{"formula": "WV3Si3Ge", "sg": "Pm", "xc": "HISS", "theoretical band-gap energy [eV]": 0.00}
{"formula": "Ba2GeSe4", "sg": "Ama2", "case": "-2.4% biaxial strain in the (001) plane", "xc": "HSE", "theoretical band-gap energy [eV]": 2.66}
{"formula": "Ca2TeO", "sg": "P4/mmm", "xc": "r²SCAN", "theoretical band-gap energy [eV]": 1.88}
{"formula": "Ti3Ir2Pt", "sg": "P4/mmm", "case": "(001) plane strained biaxially by +2.4%", "xc": "HISS+SOC", "theoretical band-gap energy [eV]": 0.00}
{"formula": "alpha-quartz SiO2", "sg": "P3_221", "xc": "HSE", "theoretical band-gap energy [eV]": 7.81, "experiment": "band gap = 9.0 eV (quartz, approximate)"}
{"formula": "ZrCo2P2", "sg": "P-3m1", "case": "at 3 GPa", "xc": "mBEEF", "theoretical band-gap energy [eV]": 0.00}
{"formula": "Ge2S3", "sg": "R-3", "case": "-1% [0001] uniaxial strain", "xc": "r²SCAN+rVV10", "theoretical band-gap energy [eV]": 0.40}
{"formula": "SrAl2P2", "sg": "P6_3/mmc", "xc": "HSE", "theoretical band-gap energy [eV]": 0.68}